Computed values

bismuth telluroiodide [No. 156] by RPBE (remark: it relaxed far from the starting structure; the highest polar mode's) -> TO phonon at Γ 141 cm⁻¹
zinc telluride by revTPSS -> TO phonon at Γ 173 cm⁻¹ [measured: zone-centre TO phonon = 177 cm⁻¹ (sphalerite)]
rock-salt barium oxide [No. 225] by optB86b-vdW -> TO phonon at Γ 103 cm⁻¹ [measured: zone-centre TO phonon = 4.32 THz (rock salt, 300 K, inelastic neutron scattering)]
zinc-blende AlP [F-43m] by B3LYP -> TO phonon at Γ 432 cm⁻¹ [measured: zone-centre TO phonon = 439.4 cm⁻¹ (zincblende, single crystal)]